DFT results

compound & space group & case & method & result \\
\hline
AlO₃Si & - & slab model of the (101̄0) surface, slab thickness of about 8 Å, surface indexed in the ordered cell & r²SCAN & ionisation energy 6.1 eV \\
MoNbS₃Se & P1 & I substitutional on Se, 1 out of 6 & rVV10 & substitutional energy -0.2 eV \\
PtTa₈ & Fmmm & - & PBEsol & formation energy from the elements -0.2 eV per atom \\
Bi₃S₆Sc & P2₁/m & (001) surface plane, 11.0 Å thick film & HSEsol+SOC & computed lowest direct band-gap energy E_dir 1.397 eV \\